Simulation summary

crystal; space group; system; functional; lowest optical phonon at the zone centre (negative if imaginary) [cm⁻¹]
Zn3Se2Te; P3m1, #156; -; PET-OMAD-S (machine-learned potential); 27.43
Sc2TaPt3; Immm, #71; -; r2SCAN; 54.60
SnTaNbO6; Cm, #8; -1% biaxial strain in the (001) plane; r2SCAN; -51.02
BiIn2LaTe6; Cm, #8; -; rVV10; 20.33